Calculated properties

According to rev-vdW-DF2, W replacing one Ni atom at a depth of 4.4 Å in Ni-terminated δ-Ni2Si(100) (b < a < c setting) has a height of W above the clean surface's top atoms of -4.23 Å, a displacement of W from the lattice site of 0.18 Å, a distance from W to the nearest Si of 2.48 Å, a distance from W to the nearest Ni of 2.61 Å, a Bader charge of W of 0.38 e and a largest displacement of a host atom of 0.27 Å.
According to rev-vdW-DF2, W substituting for one Pt atom in the first layer of the Pt(111) surface has a height of W above the clean surface's top atoms of -0.19 Å, a displacement of W from the lattice site of 0.19 Å, a distance from W to the nearest Pt of 2.61 Å, a Bader charge of W of 1.27 e and a largest displacement of a host atom of 0.09 Å.
At the rev-vdW-DF2 level, W substituting for one Si atom in the outermost atomic layer of Si-terminated TaSi2(10-12) shows a height of W above the clean surface's top atoms of 0.18 Å, a displacement of W from the lattice site of 0.77 Å, a distance from W to the nearest Si of 2.45 Å, a distance from W to the nearest Ta of 2.54 Å, a Bader charge of W of -0.25 e and a largest displacement of a host atom of 0.23 Å.
According to rev-vdW-DF2, W in place of one Al atom in the top plane of the Al(111) surface has a height of W above the clean surface's top atoms of -0.31 Å, a displacement of W from the lattice site of 0.31 Å, a distance from W to the nearest Al of 2.64 Å, a Bader charge of W of -2.15 e and a largest displacement of a host atom of 0.09 Å.
At the rev-vdW-DF2 level, a single W dopant replacing a host atom 2.1 Å under the Mo(110) surface shows a height of W above the clean surface's top atoms of -2.13 Å, a displacement of W from the lattice site of 0.00 Å, a distance from W to the nearest Mo of 2.66 Å, a Bader charge of W of -0.07 e and a largest displacement of a host atom of 0.02 Å.
According to rev-vdW-DF2, W substituting for one Pd atom in the first layer of the Pd(111) surface has a height of W above the clean surface's top atoms of -0.28 Å, a displacement of W from the lattice site of 0.28 Å, a distance from W to the nearest Pd of 2.53 Å, a Bader charge of W of 1.11 e and a largest displacement of a host atom of 0.10 Å.
According to rev-vdW-DF2, W in place of one Ir atom 0.7 Å below the stepped Ir(211) surface has a height of W above the clean surface's top atoms of -0.73 Å, a displacement of W from the lattice site of 0.05 Å, a distance from W to the nearest Ir of 2.61 Å, a Bader charge of W of 1.13 e and a largest displacement of a host atom of 0.04 Å.
At the rev-vdW-DF2 level, one W atom filling a single Ir vacancy 0.8 Å beneath the Si-terminated (011) facet of IrSi (b < a < c setting) shows a height of W above the clean surface's top atoms of -0.85 Å, a displacement of W from the lattice site of 0.24 Å, a distance from W to the nearest Si of 2.49 Å, a distance from W to the nearest Ir of 2.63 Å, a Bader charge of W of 0.60 e and a largest displacement of a host atom of 0.40 Å.
According to rev-vdW-DF2, W in place of one Si atom 0.4 Å below the Si-terminated NbSi2(10-12) surface has a height of W above the clean surface's top atoms of -0.13 Å, a displacement of W from the lattice site of 0.48 Å, a distance from W to the nearest Si of 2.51 Å, a distance from W to the nearest Nb of 2.64 Å, a Bader charge of W of -0.14 e and a largest displacement of a host atom of 1.05 Å.
According to rev-vdW-DF2, W substituting for one Rh atom in the first layer of the Rh(111) surface has a height of W above the clean surface's top atoms of -0.07 Å, a displacement of W from the lattice site of 0.07 Å, a distance from W to the nearest Rh of 2.57 Å, a Bader charge of W of 0.97 e and a largest displacement of a host atom of 0.05 Å.
According to rev-vdW-DF2, the Co/Si-terminated (110) face of CoSi2 with one tungsten atom substituted at a top-layer cobalt site has a height of W above the clean surface's top atoms of 0.12 Å, a displacement of W from the lattice site of 0.54 Å, a distance from W to the nearest Si of 2.43 Å, a Bader charge of W of -0.02 e and a largest displacement of a host atom of 0.89 Å.
At the rev-vdW-DF2 level, a single W dopant replacing a host atom 2.1 Å under the Cu(111) surface shows a height of W above the clean surface's top atoms of -1.97 Å, a displacement of W from the lattice site of 0.09 Å, a distance from W to the nearest Cu of 2.56 Å, a Bader charge of W of 0.53 e and a largest displacement of a host atom of 0.11 Å.
At the rev-vdW-DF2 level, one W atom filling a single Ir vacancy 4.4 Å beneath the Al/Ir-terminated (110) facet of IrAl shows a height of W above the clean surface's top atoms of -4.37 Å, a displacement of W from the lattice site of 0.06 Å, a distance from W to the nearest Al of 2.62 Å, a distance from W to the nearest Ir of 2.99 Å, a Bader charge of W of -1.38 e and a largest displacement of a host atom of 0.07 Å.
At the rev-vdW-DF2 level, one W atom filling a single Si vacancy 4.9 Å beneath the Ni/Si-terminated (111) facet of NiSi (b < a < c setting) shows a height of W above the clean surface's top atoms of -4.53 Å, a displacement of W from the lattice site of 0.46 Å, a distance from W to the nearest Ni of 2.44 Å, a distance from W to the nearest Si of 2.63 Å, a Bader charge of W of 0.70 e and a largest displacement of a host atom of 0.58 Å.
At the rev-vdW-DF2 level, one W-for-Si substitution 3.1 Å deep in C54-type TiSi2(111) with Si termination (cell edges a₀ < b₀ < c₀) (remark: the clean surface is partly reconstructed) shows a height of W above the clean surface's top atoms of -2.98 Å, a displacement of W from the lattice site of 0.23 Å, a distance from W to the nearest Ti of 2.61 Å, a distance from W to the nearest Si of 2.62 Å, a Bader charge of W of -0.25 e and a largest displacement of a host atom of 0.20 Å.
At the rev-vdW-DF2 level, one W atom filling a single Co vacancy 4.1 Å beneath the Al/Co-terminated (110) facet of CoAl shows a height of W above the clean surface's top atoms of -4.04 Å, a displacement of W from the lattice site of 0.10 Å, a distance from W to the nearest Al of 2.55 Å, a distance from W to the nearest Co of 2.77 Å, a Bader charge of W of -2.22 e and a largest displacement of a host atom of 0.19 Å.
According to rev-vdW-DF2, one W atom filling a single Ta vacancy 4.0 Å beneath the Al-terminated (110) facet of Al3Ta has a height of W above the clean surface's top atoms of -3.99 Å, a displacement of W from the lattice site of 0.02 Å, a distance from W to the nearest Al of 2.69 Å, a Bader charge of W of -2.38 e and a largest displacement of a host atom of 0.03 Å.
According to rev-vdW-DF2, the θ-CuAl2(001) slab with one W atom substituted at the Cu site 1.0 Å below its Al-terminated surface has a height of W above the clean surface's top atoms of -0.83 Å, a displacement of W from the lattice site of 0.15 Å, a distance from W to the nearest Al of 2.57 Å, a distance from W to the nearest Cu of 2.64 Å, a Bader charge of W of -2.95 e and a largest displacement of a host atom of 0.52 Å.
According to rev-vdW-DF2, tungsten incorporated at one Si lattice site 4.6 Å beneath the NiSi2(111) surface (Si-terminated) (W displaced from the lattice site after relaxation) has a height of W above the clean surface's top atoms of -2.23 Å, a displacement of W from the lattice site of 2.39 Å, a distance from W to the nearest Si of 2.47 Å, a distance from W to the nearest Ni of 2.73 Å, a Bader charge of W of 0.09 e and a largest displacement of a host atom of 0.31 Å.
According to rev-vdW-DF2, the Si-terminated tetragonal WSi2(112) surface with one Si atom at 2.5 Å depth replaced by W has a height of W above the clean surface's top atoms of -2.38 Å, a displacement of W from the lattice site of 0.28 Å, a distance from W to the nearest Si of 2.56 Å, a distance from W to the nearest W of 2.57 Å, a Bader charge of W of 0.28 e and a largest displacement of a host atom of 0.51 Å.
At the rev-vdW-DF2 level, W in place of one Sc atom 0.2 Å below the Al/Sc-terminated Al3Sc(111) surface shows a height of W above the clean surface's top atoms of -0.55 Å, a displacement of W from the lattice site of 0.31 Å, a distance from W to the nearest Al of 2.62 Å, a Bader charge of W of -2.08 e and a largest displacement of a host atom of 0.10 Å.